1. bare NiSi(010), in the setting Pnma, whose b is the shortest axis, surface Si atom (bonded to 4 Ni and Si, and to C of the adsorbate; level with the adsorbate-free surface's top heavy atom) beside intact adsorbed Ru(EtCp)2, coverage 0.44 per nm²: r²SCAN+rVV10 (remark: the thin slab distorts; the surface is metastable, as it has a lower form; partly dissociated, with a bond stretched by over 18%) shortest Si–Ni bond length 2.29 Å, d_max(Si–Ni) 2.39 Å, bonded Si–Si distance 2.50 Å, d(Si–C_ads) 1.97 Å